Simulation summary

Q: What does r²SCAN+rVV10 give for V_O near the a-HfO2/a-SiO2 interface, model 2 (1.2 Å into the amorphous SiO2 from interface 1, total charge 0, reaction: Si-Si + H2O → Si-OH + H-Si) (remark: one path at one site in one model; not checked against measurements)?
A: The energy of the initial state relative to the neutral site alone and H2O in the gas is -0.54 eV, the energy of the transition state relative to the neutral site alone and H2O in the gas is 1.45 eV and the energy of the final state relative to the neutral site alone and H2O in the gas is -0.86 eV.

Q: What does RPBE give for normal La-O bond near the interface of a-La2O3 on a-SiO2 (0.1 Å into the amorphous SiO2 from interface 1, total charge 0, reaction: La-O + H2O → La-OH + H-O) (remark: one path at one site in one model; the bonds that change differ from those named; an end point may not be fully relaxed; not checked against measurements)?
A: The energy of the initial state relative to the neutral site alone and H2O in the gas is 0.01 eV, the energy of the transition state relative to the neutral site alone and H2O in the gas is 2.56 eV and the energy of the final state relative to the neutral site alone and H2O in the gas is 2.44 eV.

Task: estimate the HISS result for a V_O defect in the vicinity of the interface between HfO2/SiO2 and Si0.75Ge0.25(001) coherently strained to Si (1.2 Å into the amorphous SiO2 from interface 1, the upper (001) face of Si0.75Ge0.25 against SiO2, total charge 0, reaction: Si-Si + H2O → Si-OH + H-Si) (remark: one path at one site in one model; may include a change elsewhere in the stack; not checked against measurements).
Answer: energy of the initial state relative to the neutral site alone and H2O in the gas -0.11 eV, energy of the transition state relative to the neutral site alone and H2O in the gas 0.37 eV and energy of the final state relative to the neutral site alone and H2O in the gas -2.62 eV

Q: What does RPBE give for V_O near the interfaces of SiO2 on polar-terminated GaN (1.1 Å into the amorphous SiO2 from interface 2, the N face, (000-1), of GaN against SiO2, total charge 0, reaction: Si-Si + H2O → Si-OH + H-Si) (remark: one path at one site in one model; an end point may not be fully relaxed; not checked against measurements)?
A: The energy of the initial state relative to the neutral site alone and H2O in the gas is 0.18 eV and the energy of the transition state relative to the neutral site alone and H2O in the gas is 2.28 eV.

Q: What does r²SCAN+rVV10 give for a regular Si-Si bond near the SiO2/strained-Si0.75Ge0.25(001) interface (lattice-matched in plane to Si) (1.5 Å into the Si0.75Ge0.25 from interface 1, total charge 0, reaction: Si-Si + H2O → Si-OH + H-Si) (remark: one path at one site in one model; not checked against measurements)?
A: The energy of the initial state relative to the neutral site alone and H2O in the gas is -0.41 eV and the energy of the final state relative to the neutral site alone and H2O in the gas is -0.45 eV.

Q: What does r²SCAN+rVV10 give for a regular Si-Si bond near the interface of SiO2 on relaxed Si0.5Ge0.5(001) (0.7 Å into the Si0.5Ge0.5 from interface 2, total charge 0, reaction: Si-Si + H2O → Si-OH + H-Si) (remark: one path at one site in one model; not checked against measurements)?
A: The energy of the initial state relative to the neutral site alone and H2O in the gas is -0.15 eV, the energy of the transition state relative to the neutral site alone and H2O in the gas is 1.60 eV and the energy of the final state relative to the neutral site alone and H2O in the gas is 0.06 eV.